compound	symmetry	system	method	result
tetragonal gold aluminum oxide (AuAlO₂)	I4₁/a, #88	temperature: 300	r2SCAN+rVV10	κL along the highest-κ direction at 300 K (r2SCAN, BTE) 7.13 W/(m K); isotope-pure κph at T = 300 K, averaged over directions (BTE, r2SCAN) 4.98 W/(m K); average frequency-normalised phonon linewidth at 300 K (Boltzmann transport, r2SCAN) 4.4 %; off-diagonal share of the lattice thermal conductivity at 300 K from r2SCAN Boltzmann transport 11 %; four-phonon scattering rate of heat-carrying phonons normalized to their total rate at 300 K (Boltzmann equation, r2SCAN functional) 14 %; Λ50 at 300 K (phonon BTE, r2SCAN) 8.3 nm
FeSi-type OsSi	P213	temperature: 300	r2SCAN+rVV10	κL along the highest-κ direction at 300 K (r2SCAN, BTE) 17.23 W/(m K); smallest principal value of the lattice thermal conductivity tensor at 300 K from the Boltzmann transport equation with r²SCAN 17.23 W/(m K); max-to-min anisotropy ratio of the phonon thermal conductivity at 300 K from r²SCAN BTE calculations 1.00; isotope-pure κph at T = 300 K, averaged over directions (BTE, r2SCAN) 17.52 W/(m K); average frequency-normalised phonon linewidth at 300 K (Boltzmann transport, r2SCAN) 0.5 %; Λ50 at 300 K (phonon BTE, r2SCAN) 50.0 nm